1. AgCuS in Pnma, interstitial Cu, in the growth that favours it most: r2SCAN with HSE06 band edges defect formation energy of the +1 charge state for EF at the valence band edge 0.18 eV, defect formation energy of the 0 charge state for EF at the valence band edge 1.31 eV, defect formation energy of the -1 charge state for EF at the valence band edge 2.75 eV
2. monoclinic magnesium metavanadate in C2/c, (110) slab, O (out of VO) termination above V (out of VO) and O, from the bulk band edges: HSE ionisation energy 9.9 eV